Computed values

compound & space group & system & method & result \\
\hline
SrCF & C2/m, #12 & - & mTASK & computed widest band gap in the vicinity of the Fermi level 5.364 eV; computed HOMO-LUMO energy gap ΔE$_{HL}$ 5.364 eV \\
Fe$_{3}$CoNi$_{4}$ & R3m, #160 & Cu dopant on a Ni site (site 3 of 4), 25% Cu-doped & rVV10 & density of electronic states g(E) within roughly 0.4 eV on either side of the Fermi level 1.217 states/eV per atom; spin polarization around the Fermi energy -14.74 %; total magnetic moment per cell 9.112 Bohr magnetons; highest spin moment of any atom 2.406 Bohr magnetons \\